Simulation summary

the aqueous conversion of [Pb(C2HO4)(H2O)2]⁺ (distorted seesaw, singlet, ligand bound by 2 carboxyl O, protonated at carboxyl O) to [Pb(C2HO4)(H2O)3]⁺ (square pyramidal, singlet, ligand bound by 2 carboxyl O, protonated at carboxyl O) (balanced by liquid water; ligand, in any protonation state: oxalate) was studied in r²SCAN-D4/SMD//B3LYP-D4 with no outer waters (remark: not checked against measurements), where its ΔG° at 25 °C equals 11.2 kJ/mol.
One triplet O2 molecule in non-crystalline Y₂O₃ (transition-state geometry, bottleneck of one simulation cell, centered 1.78 Å from the nearest atom of the unperturbed host, shortest guest–host contact 2.12 Å (O···O)) was studied in r²SCAN+rVV10 (remark: a learned potential made the glass; bonds of the glass change; the search can miss sites where the gas takes an electron or reacts; for the intact gas, which may also react with the glass; the gas reacts beyond the saddle; the gas is partly an ion, which semilocal DFT favours; some of the gas's spin passes to the glass; a lower path may be missing; the top is approximate, as no saddle converged), where its highest harmonic frequency of the guest (host atoms fixed) equals 950 cm⁻¹, its 2nd highest guest harmonic frequency in the frozen-host approximation equals 420 cm⁻¹, its 3rd highest harmonic vibrational wavenumber of the guest in the rigid glass equals 410 cm⁻¹, its 4th highest harmonic frequency of the guest (host atoms fixed) equals 310 cm⁻¹ and its 5th highest harmonic frequency of the guest (host atoms fixed) equals 230 cm⁻¹.
the aqueous cleavage of the Si-O bond of Si(C(CH3)3)(CH3)2-OSiH3 (a cluster model of a silylated oxide or low-k film) by acid hydrolysis with H3O⁺ (1 M etchant, +3 explicit H2O, direct reaction, no adduct formed) was studied in ωB97M-V/SMD//B3LYP-D4 (remark: this method missed its lab check; probably too high, as the hydronium must stay beside the bond), where its ΔG‡ at 25 °C (maximum rise in G from the reactants or any prior minimum) equals 109.0 kJ/mol, its log10 of the Eyring rate constant per bond (s⁻¹) at 25 °C and 1 M etchant equals -6.3 and its Eyring log(k_2/M⁻¹ s⁻¹) per bond at 25 °C and infinite dilution equals -6.3.
Within PBEsol on HSE06 geometries, Ag on Si's site in β-Si3N4 in P63/m (charge 0, spin 3/2, about Cs symmetry, nucleus: Si with 4 N at 1.72 to 1.73 Å, 1.73 Å from the atom with the most spin, the lower in axial coupling's size of 2 such) is found to have a site spin magnetisation (Voronoi-cell integration) of 0.009 electrons.
Cl_O in amorphous In-Ga-Zn-O (In:Ga:Zn = 4:1:1) (at the oxygen site with four indium nearest neighbours at 2.12, 2.15, 2.17 and 2.20 Å prior to defect formation) was studied in r2SCAN (remark: a learned potential made the glass; not checked against measurements; one site in one model; includes a lasting rearrangement of the glass), where its Fermi level, counted upwards from the conduction band minimum, at which the ion takes two electrons and parts into a neutral O vacancy and a distant ion (charge +1) equals 0.98 eV.
Within r²SCAN+rVV10, tetragonal (P42/nmc) Hf0.5Zr0.5O2 with Sr on 6.25% of the cation sites and compensating vacancies on 3.12% of the O sites (clamped to the polar phase's (001) plane at +2% biaxial strain, in its own lowest orientation, one quasi-random Hf15Zr15Sr2O62 cell) (remark: not checked against measurements; the tetragonal cell is distorted, and is tetragonal only on average) is found to have an average high-frequency dielectric constant ε_∞ of 4.74.
The removal of one surface atom as Ti(g) on rearranged form of bare C54-TiSi2(001), after adsorbing 23.0 O per nm² (1.57 nm² cell) was studied in rev-vdW-DF2//r²SCAN+rVV10 (remark: not checked against measurements; a rebuilt layer, which a real surface needn't reach; an upper bound), where its lowest-energy removal cost among the sites examined, any ligands taken off the surface equals 8.05 eV.
An O atom (bonded to 3 In; to 4 In without the defect; 2.93 Å from the defect) at interstitial H (charge -1; as a hydroxyl; nearest metals Zn at 2.2 Å, In at 2.4 Å, In at 2.5 Å, In at 2.7 Å and In at 3.1 Å) in amorphous In-Zn oxide (In:Zn = 5:1) was studied in HSE06 on r²SCAN geometries (remark: such values missed their lab check; a learned potential made the glass; the structure isn't a minimum in HSE06; it may ionize in a larger cell; metals trap two of the electrons, and in HSE06 such forms are almost never as stable as charge +1; includes a lasting rearrangement of the glass), where its C_Q (e²qQ/h) of ¹⁷O equals 3.13 MHz.
Within r²SCAN+rVV10, a Si atom (in SiH2; bonded to 2 H, and to O and Si of the surface) of reacted SiH2 (turned into H3OSi (with OH from the slab, on Si)) on Si(100)-2×1 surface saturated with H–Si–Si–OH dimers, all oriented the same way within a row (0.85 nm⁻² coverage) (remark: the surface is metastable, as it has a lower form; other products may be lower) is found to have a d(Si–H) of 1.49 Å, a Si–O(surf) bond length of 1.63 Å, a Si–Si(surface) bond distance of 2.34 Å and a perpendicular height above the outermost heavy atom of the adsorbate-free substrate of 0.6 Å.
Within HISS, a Si vacancy with added 2 H near the interface of SiO2 on the polar faces of 4H-SiC (at a depth of 0.7 Å in 4H-SiC, measured from interface 1 between its Si face (0001) and SiO₂) (remark: one site in one model; the defect moves or rebonds away from this site; includes a wider rearrangement of the stack; the passivant doesn't stay bonded at the defect; its depth differs with its charge; not checked against measurements) is found to have an energy released on binding 2 free H atoms at constant charge +2 of 2.81 eV and a binding energy (positive if bound) relative to 2 free H atoms (Fermi level at the VBM of 4H-SiC) of 5.00 eV.
Within rev-vdW-DF2, an ordered monolayer of the phosphonic acid C8H19O3P (R-PO(OH)2 → RPO3* + H2, R = octyl) on unmodified iridium (111) (remark: not checked against measurements; a thicker slab probably binds a little more strongly; a small difference, which magnifies errors) is found to have a ΔE per added molecule (3.93 → 4.49 molecules/nm², ΔE < 0 favorable) of -1.9 eV and a ΔE per added molecule (4.49 → 5.24 molecules/nm², ΔE < 0 favorable) of -1.3 eV.
the gas-phase abstraction MoOCl4 + GeH3 → MoOCl3 + GeH3Cl was studied in ωB97X-D3(BJ), where its R_Mo–Cl (reacting bond in reactant 1) equals 2.27 Å, its MBO(Mo–Cl) for the reacting bond in the first reactant equals 1.09 and its Hirshfeld atomic charge on molybdenum in reactant 1 equals 0.82 e.